Fe2CoPtNi2 (P4mm) by GGA-PBEsol → elastic tensor component C<sub>13</sub> 180.7 GPa, elastic tensor component C<sub>33</sub> 290.5 GPa, elastic tensor component C<sub>44</sub> 113.6 GPa, maximum local spin moment 2.696 μB, Voigt-Reuss-Hill Poisson ratio ν<sub>VRH</sub> 0.322, longitudinal sound velocity v<sub>l</sub> (polycrystalline) 5.500 km s⁻¹
monoclinic ordered Al<sub>0.25</sub>In<sub>0.75</sub>As<sub>0.25</sub>Sb<sub>0.75</sub> (Cm, no. 8) by r²SCAN → CBM effective mass 0.03 mₑ